First-principles data

alpha-quartz SiO2, Ga–N defect pair (GaSi–NO), charge +1, spin 1/2, about C1 symmetry, nucleus: O with 1 Si at 1.60 Å and 1 Ga at 1.77 Å, 2.67 Å from the atom with the most spin
functional: HSE06 hybrid DFT
isotropic ¹⁷O hyperfine coupling a: -6.79 MHz
axial ¹⁷O hyperfine coupling b (A∥ = a + 2b): -1.83 MHz
quadrupole coupling eQVzz/h of ¹⁷O: -4.69 MHz
field-gradient asymmetry η: 0.70
net spin on the atom (in its Voronoi cell): 0.010 electrons
net s spin on the atom (in its PAW sphere): 0.001 electrons